DFT results

Calculations on the gas-phase dipolar dissociation e⁻ + Si2H3 → SiH2⁻ + SiH⁺ + e⁻ (parent molecule: disilenyl radical) with CCSD(T)//ωB97X-D3(BJ) (remark: not checked against measurements) yield a thermochemical reaction threshold ΔE(0 K) of 9.21 eV.
With r2SCAN with a full core hole, we obtain for an O atom (neighbours In at 2.10 Å (which has 5 O), In at 2.19 Å (5 O), In at 2.20 Å (6 O), In at 2.22 Å (6 O)) in amorphous In-Ga-Zn oxide (In:Ga:Zn = 3:1:2) (defect-free, quenched sample 1, 1 eV broadening, energy scale calibrated to ZnO's measured peak) (remark: such values missed their lab check; a learned potential made the glass) an oxygen K-edge XAS onset (0.25 Mb cross-section threshold) of 531.64 eV, a center of gravity of the O K-edge absorption from 528 to 548 eV of 538.42 eV, an E_peak (O K-edge XAS, peak 1 of 3) of 533.4 eV, a photon energy of O K-edge absorption peak 2 of 3 of 539.1 eV and a photon energy at the 3rd of 3 O K-edge absorption maxima of 547.0 eV.
Calculations on an interstitial La solute atom in hydrogenated amorphous silicon carbonitride SiCN:H (39% H) (+1 charge state, average over supercells) with HSE06 on r2SCAN geometries (remark: not checked against measurements; the glass is a bond-switching model; a lower path may be missing) yield an energy barrier to migrate 10 Å from the most stable site of 4.20 eV.
With transition-state theory on rev-vdW-DF2//r2SCAN+rVV10, we obtain for the reaction MoOCl3* + H2 → MoHCl3(OH)* on methylated a-SiO2 (SiOCH model, 2.8 Si-CH3/nm², 1.4 OH/nm²) after the reaction O-H* + MoOCl4 → O-MoOCl3* + HCl (1.45 nm² supercell, gas pressure 10 Pa) (remark: not checked against measurements; one patch of a glass that a learned potential made; the reference surface relaxed to a lower form; the slab may have a lower form; with estimated vibrations) a log10(k/s⁻¹) from the adsorbed state at 250 °C of -9.2.
With r²SCAN, we obtain for an O atom (neighbours Ga at 1.86 Å (which has 3 O), In at 2.10 Å (6 O), In at 2.25 Å (6 O); 2.81 Å from the defect) at interstitial H (charge -1; as H on metal; nearest metals Ga at 1.6 Å, Zn at 2.9 Å, Ga at 3.2 Å, In at 3.2 Å and Ga at 3.3 Å) in amorphous form of InGaZnO4 (remark: such values missed their lab check; a learned potential made the glass; usually not the lowest form at this charge) a ¹⁷O quadrupole coupling constant (C_Q) of 5.26 MHz and a η_Q of 0.32.
With r2SCAN+rVV10, we obtain for the band of the antisymmetric Si-Cl stretch of Cl bonded to Si (one mode per cell) at the reacting site after the step SiH2Cl2(g) → SiHCl2* + H* (at the two atoms of one dimer (bare Si and bare Si)) on Si(001)-2×1 surface without adsorbates (in-plane cell area of 2.4 nm²) (remark: not checked against measurements; this method's intensities are noisy on Si and Ge, and weak ones by twofold or more; the product may have lower forms) an absolute IR intensity A per cell (E-field perpendicular to the surface) of 0.1 km/mol.
With r²SCAN, we obtain for an O atom (bonded to 1 In and 3 Zn; 3.36 Å from the defect) at an O vacancy (charge 0; the missing O was bonded to 2 In, 1 Ga and 1 Zn; nearest metals Ga at 1.6 Å, In at 1.8 Å, Zn at 2.3 Å, In at 2.7 Å and In at 3.5 Å) in amorphous indium gallium zinc oxide with an atomic ratio of In:Ga:Zn = 5:1:6 (remark: such values missed their lab check; a learned potential made the glass) a ¹⁷O quadrupole coupling constant (C_Q) of 3.57 MHz and a η_Q of 0.12.
Calculations on the splitting of adsorbed SiHN(C(CH3)(NCH3))(CH3) into surface-bound SiH and N,N'-dimethylacetamidinate fragments on the (10-11) face of ruthenium (Me-amd: N,N'-dimethylacetamidinate) with optB88-vdW//rev-vdW-DF2 (remark: not checked against measurements) yield a surface reaction energy ΔE, each adsorbate in its own cell of -0.55 eV.
Calculations on aqueous Si-N scission with HF2⁻ as the etching species (Si(OH)3-NHBH2 cluster for SiBN) (3 extra explicit H2O, [etchant] = 1 M, associative pathway) with DLPNO-CCSD(T)/CBS//B3LYP-D4 plus ωB97M-V/SMD solvation (remark: this method missed its lab check; in ωB97M-V/SMD it lies below a neighboring minimum, so is no barrier from that side) yield a relative free energy of the second transition structure (H transfer) at 25 °C, with the sum of the isolated reactants set to zero of 63.6 kJ mol⁻¹.
Calculations on a vacancy of Ge next to interstitial H in rutile GeO2 (P42/mnm) (in its lowest form at each charge) with HSE06 (remark: not checked against measurements) yield a triple acceptor level (-2/-3) above E_v of 1.74 eV, a pressure dependence of the (-2/-3) level above E_V, d(E_T − E_V)/dP of 10 meV/GPa and a d[E_C − ε(-2/-3)]/dP of 43 meV/GPa.
With HSE06 ΔSCF on r2SCAN+rVV10 geometries, we obtain for a Si atom (bonded to O and 3 C) of intact adsorbed SiMe3(OEt) on hydroxylated monoclinic HfO2(-111), with 2.3 terminal OH and 2.3 bridging OH per nm² (coverage 0.76 per nm²) (remark: not checked against measurements) a core-level Si 2p3/2 binding-energy shift (relative to Si bonded to O and 3 C in gaseous SiMe3(OEt)) of 0.18 eV.
Calculations on tetragonal (P42/nmc) HfO2 with Dy on 12.5% of the cation sites and compensating vacancies on 3.12% of the O sites (stress-free, one quasi-random Hf28Dy4O62 cell) with LDA (remark: the same calculation in r2SCAN+rVV10 missed its lab check; the tetragonal cell is distorted, and is tetragonal only on average; the cell is held, and may deform if free) yield an orientationally averaged static dielectric constant, clamped cell of 31.9, a smallest principal value of ε_r^S (static) of 29.3, an intermediate principal value of the clamped static dielectric tensor of 31.0 and an ε_max^S (static, largest principal value) of 35.5.